When La3Ru2Si4 in C2/m, No. 12 is calculated with DFT-r2SCAN (remark: metallic, and in good metals electrons carry most of the heat), the Pugh ratio (K/G) is 2.19, the speed of longitudinal sound waves is 4.94 km s⁻¹, the transverse speed of sound is 2.63 km s⁻¹, the mean acoustic wave velocity is 2.94 km s⁻¹, the Debye temperature is 315 K and the lower limit of lattice thermal conductivity is 0.74 W/mK.
We ran r²SCAN+rVV10 on InSe3 in P1 and found that its Pugh ratio (K/G) is 2.71, its speed of longitudinal sound waves is 2.39 km s⁻¹, its transverse speed of sound is 1.19 km s⁻¹, its mean acoustic wave velocity is 1.33 km s⁻¹, its Debye temperature is 130 K and its lower limit of lattice thermal conductivity is 0.29 W/mK.